First-principles data

Task: estimate the r2SCAN+rVV10 result for the reaction Ru(acac)2(CO)* + H2 → RuH(acac)(CO)* + Hacac on amorphous TiO2 with 4.1 OH per nm², carrying the product of Ru(acac)2(CO)2 → Ru(acac)2(CO)* + CO (1.46 nm² cell) (remark: one patch of a glass that a learned potential made).
Answer: Ru-O distance at the transition state (a bond that the reaction breaks, longer of two) 3.03 Å, lower bound on the transition state's imaginary frequency 431 cm-1 and zero-point correction to the transition-state energy (relative to the separated reactants) 0.13 eV

Q: What does r2SCAN+rVV10 give for the reaction Ru(dmbd)(CO)3 → Ru(dmbd)(CO)2* + CO (Ru(dmbd)(CO)3 = tricarbonyl(2,3-dimethylbutadiene)ruthenium) on Si(100)-(2×1) surface with one OH and one H per dimer and all OH groups aligned on one side of the row (1.18 nm² surface unit cell)?
A: The Ru-O distance at the transition state (a bond that the reaction forms) is 2.59 Å, the Ru-C distance at the transition state (a bond that the reaction breaks) is 2.56 Å, the lower bound on the transition state's imaginary frequency is 101 cm-1 and the zero-point correction to the transition-state energy (relative to the separated reactants) is -0.03 eV.